Simulation summary

DFT-r2SCAN predicts that an interstitial O₂ molecule in a-GaZnO with Ga:Zn = 1:2 (site next to a void, relaxing at q = 0 to triplet O₂ with no O–metal bonds, Fermi level at the CBM, referenced to gas-phase O₂) (remark: a learned potential made the glass; not checked against measurements, and a related check on crystals missed; without dispersion; one site in one model) has a formation energy of the defect in the 0 charge state of 0.00 eV, a formation energy of the defect in the -1 charge state of -0.46 eV and a formation energy of the defect in the -2 charge state of -1.04 eV. RPBE//rev-vdW-DF2 gives OH* on O-precovered Rh(111), 11.9 O nm⁻² (1.01 nm² of surface per periodic cell) (remark: the same calculation in rev-vdW-DF2 missed its lab check on clean surfaces) an energy of formation from H₂O(g) and H₂(g) of 1.27 eV and a change in adsorption energy relative to the clean surface (positive = weaker binding) of 0.73 eV. r²SCAN+rVV10//rev-vdW-DF2 predicts that the C(CHC)CHCHCHCHCH ring adsorbed on Ru(101̄5) (remark: the same calculation in rev-vdW-DF2 missed its lab check) has an energy of formation from CH₄(g) and H₂(g) of 6.50 eV. rev-vdW-DF2 predicts that surface-bound CH₃C(CH₂)NCCH₃ on silicon-terminated CoSi₂(111) (remark: this method missed its lab check) has a formation energy (gas-phase references: CH₄, NH₃, H₂) of 4.70 eV. rev-vdW-DF2 predicts that atomic H adsorbed on Mo/N-terminated β-Mo2N(001) (remark: this method missed its lab check) has an energy of formation from H₂(g) of -0.47 eV. DFT-HSE06 gives interstitial H near the interface of Al2O3 on Al0.25Ga0.75N(0001) (1.2 Å into the amorphous Al2O3 from interface 1, the Ga face, (0001), of Al0.25Ga0.75N against Al2O3, bonded to 1 O at charge +1, bonded to 1 Al at charge -1, Fermi level at the VBM of Al0.25Ga0.75N, against H2 molecules) (remark: one site in one model; its depth differs with its charge; not checked against measurements) a formation energy, charge state -1 of 4.40 eV. r²SCAN+rVV10//rev-vdW-DF2 gives C_ad on the Al/Rh-terminated (110) facet of RhAl (remark: the same calculation in rev-vdW-DF2 missed its lab check) an energy of formation from CH₄(g) and H₂(g) of 3.01 eV. optB88-vdW//rev-vdW-DF2 predicts that surface-bound CH₃C(C)CH₂ on aluminum-terminated Al₃Ti(110) (remark: the same calculation in rev-vdW-DF2 missed its lab check) has an energy of formation from CH₄(g) and H₂(g) of 3.70 eV. RPBE//rev-vdW-DF2 predicts that CH₃C(CH₂)N adspecies on the Al termination of CuAl₂(001) (theta phase) (remark: the same calculation in rev-vdW-DF2 missed its lab check) has a formation energy (gas-phase references: CH₄, NH₃, H₂) of 2.96 eV. optB88-vdW//rev-vdW-DF2 gives CH adsorbed at the Ru/Si-terminated (110) face of CsCl-type RuSi (remark: the same calculation in rev-vdW-DF2 missed its lab check) an energy of formation from CH₄(g) and H₂(g) of 1.55 eV. HISS predicts that substitutional N at the O site in a-InGaZnO with In:Ga:Zn = 3:1:2 (O site originally coordinated by Ga (1.80 Å) and two In (2.07, 2.24 Å), EF at the CBM, referenced to ½N₂ and ½O₂) (remark: a learned potential made the glass; not checked against measurements, and a related check on crystals missed; a single hole may be bound too weakly; one site in one model) has a formation energy of the defect in the 0 charge state of 4.71 eV. optB88-vdW//rev-vdW-DF2 predicts that Ni(NO) adsorbed on the Ni/Si-terminated NiSi(111) surface (remark: the same calculation in rev-vdW-DF2 missed its lab check; some starts fell apart, so it may be short-lived) has a formation energy ΔEf with respect to solid nickel and gaseous NH₃, H₂O and H₂ of 1.56 eV. DD-PBE0 gives an interstitial O2 molecule in amorphous In-Ga-Zn oxide (In:Ga:Zn = 1:2:1) (at a site beside a void where it rests at charge 0 as a triplet O2 molecule, with O bonded to no metal, and O bonded to no metal, Fermi level at the conduction band minimum, against O2 gas) (remark: a learned potential made the glass; not checked against measurements, and a related check on crystals missed; without dispersion; one site in one model) a formation energy of the defect in the 0 charge state of 1.02 eV, a formation energy of the defect in the -1 charge state of -0.21 eV and a formation energy of the defect in the -2 charge state of -1.03 eV. RPBE//rev-vdW-DF2 gives HCOO adsorbed on Mo(110) precovered with 5.3 Cl per nm² (1.12 nm² cell) (remark: the same calculation in rev-vdW-DF2 missed its lab check on clean surfaces; the layer rearranges into a higher form than its reference, and a lower one may exist) a formation energy (gas-phase references: H₂O, CH₄, H₂) of 1.34 eV and a change in adsorption energy relative to the clean surface (positive = weaker binding) of 0.35 eV. optB88-vdW//rev-vdW-DF2 gives ScI2 adsorbed on Sc/Si-terminated ScSi(010) (axes c < a < b) (remark: the same calculation in rev-vdW-DF2 missed its lab check) a ΔEf (vs. Sc(s), HI(g), H₂(g)) of -5.29 eV. r²SCAN+rVV10//rev-vdW-DF2 predicts that CCHCHCHC_ads on copper (111) (remark: the same calculation in rev-vdW-DF2 missed its lab check) has an energy of formation from CH₄(g) and H₂(g) of 8.07 eV. DFT-r2SCAN gives a Si vacancy near the interface of SiO2 on 4H-SiC(11-20) (2.2 Å into the 4H-SiC from interface 2, at a site bonded to 4 C, Fermi level at the VBM of 4H-SiC, against Si) (remark: one site in one model; the defect moves or rebonds away from this site; includes a wider rearrangement of the stack; not checked against measurements) a formation energy, charge state +2 of 1.53 eV, a formation energy, charge state +1 of 2.35 eV, a formation energy, charge state 0 of 4.40 eV, a formation energy, charge state -1 of 6.05 eV and a formation energy, charge state -2 of 8.88 eV. DFT-HSE06 predicts that oxygen interstitial defect in a-In-Zn-O, In/Zn = 1/1 (at a site where it rests at charge 0 as a peroxide ion, with O bonded to Zn at 2.04 Å, In at 2.21 Å, Zn at 2.27 Å, and O bonded to Zn at 2.07 Å, In at 2.17 Å, Zn at 2.28 Å, Fermi level at the conduction band minimum, against ½O2) (remark: a learned potential made the glass; not checked against measurements, and a related check on crystals missed; one site in one model) has a formation energy of the defect in the 0 charge state of 0.65 eV and a formation energy of the defect in the -2 charge state of -0.29 eV. HISS gives an O vacancy near the interface of SiO2 on Si3N4 (0.4 Å into the amorphous Si3N4 from interface 2, at a site bonded to 2 Si, Fermi level at the VBM of amorphous Si3N4, against O2 molecules) (remark: one site in one model; not checked against measurements) a formation energy, charge state +2 of 4.09 eV, a formation energy, charge state +1 of 5.73 eV and a formation energy, charge state 0 of 6.31 eV. DFT-r2SCAN predicts that O-site N in amorphous In-Zn mixed oxide ([In]:[Zn] = 2:1) (n-type limit (EF at the CBM), chemical potentials set by ½N₂ and ½O₂, original first shell of the O site: Zn at 1.98 Å, In at 2.12, 2.12 and 2.59 Å) (remark: a learned potential made the glass; not checked against measurements, and a related check on crystals missed; one site in one model; in a larger cell the conduction band may take its electrons) has a formation energy of the defect in the -1 charge state of 4.55 eV. rev-vdW-DF2 gives TiBr2 adsorbed on Si-terminated C54-TiSi2(111) (remark: this method missed its lab check) a ΔEf (vs. Ti(s), HBr(g), H₂(g)) of -3.79 eV. r²SCAN+rVV10//rev-vdW-DF2 predicts that CCHCHCHCC adsorbed on the Al/Sc-terminated Al₃Sc(111) surface (remark: the same calculation in rev-vdW-DF2 missed its lab check) has an energy of formation from CH₄(g) and H₂(g) of 8.92 eV. r²SCAN+rVV10//rev-vdW-DF2 gives SiHCl2 adsorbed on Ni(111) (remark: the same calculation in rev-vdW-DF2 missed its lab check; some starts fell apart, so it may be short-lived) a formation energy (gas-phase references: HCl, SiH₄, H₂) of -3.26 eV. HSE06 (relaxed in HSE06) gives substitutional F at the O site in amorphous InGaZnO₄ quenched at 3 K/ps (O site, originally CN = 3 with r(O–Ga) = 1.84, 1.86 Å and r(O–In) = 2.20 Å, EC − EF = 0, w.r.t. ½F₂ and ½O₂) (remark: a learned potential made the glass; not checked against measurements; one site in one model) a formation energy of the defect in the +1 charge state of 0.15 eV and a formation energy of the defect in the -1 charge state of 1.29 eV. rev-vdW-DF2 predicts that CH₂CHN adsorbed on the Al/Ni-terminated NiAl(110) surface (remark: this method missed its lab check) has a formation energy (gas-phase references: CH₄, NH₃, H₂) of 2.28 eV. HISS predicts that an interstitial N₂ molecule in a-InGaZnO of composition In:Ga:Zn = 1:1:4 (at a void-edge site hosting molecular N₂ at q = 0, one N coordinated to Zn at 2.34 Å, the other not metal-coordinated, EF = EC, N₂ gas reference) (remark: a learned potential made the glass; not checked against measurements; without dispersion; one site in one model) has a formation energy of the defect in the 0 charge state of 1.31 eV. rev-vdW-DF2 predicts that Ir(CH₃C(O)CHC(CH₂)O) on the Al/Ir-terminated IrAl(110) surface (remark: this method missed its lab check) has a formation energy ΔEf with respect to solid iridium and gaseous CH₄, H₂O and H₂ of 5.72 eV. r²SCAN+rVV10//rev-vdW-DF2 predicts that Pt(CH2CHCH2) adsorbed on Si-terminated PtSi(011) (axes b < a < c) (remark: the same calculation in rev-vdW-DF2 missed its lab check) has a ΔEf (vs. Pt(s), CH₄(g), H₂(g)) of 1.94 eV. RPBE//rev-vdW-DF2 gives atomic H coadsorbed with a pre-existing Si adlayer (12.1 atoms nm⁻²) on Si-terminated tetragonal MoSi₂(112) (1.24 nm² of surface per periodic cell) (remark: the same calculation in rev-vdW-DF2 missed its lab check on clean surfaces; the surface itself rearranges; the layer rearranges into a lower form than its reference) an energy of formation from H₂(g) of -0.49 eV and a change in adsorption energy relative to the clean surface (positive = weaker binding) of -0.02 eV. DFT-r2SCAN predicts that substitutional F at the O site in a-InGaZnO with In:Ga:Zn = 1:3:2 (relative to half a molecule each of F₂ and O₂, electron chemical potential at the CBM, O site originally bonded to Ga at 1.87, 1.87 and 1.88 Å) (remark: a learned potential made the glass; not checked against measurements; one site in one model; in a larger cell the conduction band may take its electrons) has a formation energy of the defect in the -1 charge state of 1.69 eV. DFT-r2SCAN gives an O vacancy near the interfaces of HfO₂ over SiO₂ on Si(110) (4.8 Å into the amorphous HfO2 from interface 2, the first interface of SiO2 with HfO2, at a site bonded to 3 Hf, Fermi level at the VBM of Si, against O2 molecules) (remark: one site in one model; not checked against measurements) a formation energy, charge state +1 of 5.75 eV and a formation energy, charge state 0 of 6.81 eV. r²SCAN+rVV10//rev-vdW-DF2 predicts that Ni(cyclo[CCHCHCHCH])(CH2CHCH2) adsorbed on Ni-terminated δ-Ni2Si(100) (axes b < a < c) (remark: the same calculation in rev-vdW-DF2 missed its lab check) has a ΔEf (vs. Ni(s), CH₄(g), H₂(g)) of 7.84 eV.